Computed values

1. dissociation of adsorbed Al(C2H5)Cl to adsorbed AlCl and C2H5 on NiAl(100): non-spin-polarized r2SCAN+rVV10//rev-vdW-DF2 (remark: the same calculation in rev-vdW-DF2 missed its lab check; these minima needn't be the lowest) forward activation energy from the local minimum immediately preceding the transition state 0.197 eV, reverse reaction barrier, E_b,rev, from the minimum reached by downhill relaxation from the TS to the product side 0.919 eV
2. surface step MoI* + H* → Mo* + HI* on a Mo(111) surface: non-spin-polarized r2SCAN+rVV10//rev-vdW-DF2 (remark: the same calculation in rev-vdW-DF2 missed its lab check; these minima needn't be the lowest) forward activation energy from the local minimum immediately preceding the transition state 2.732 eV, reverse reaction barrier, E_b,rev, from the minimum reached by downhill relaxation from the TS to the product side 0.020 eV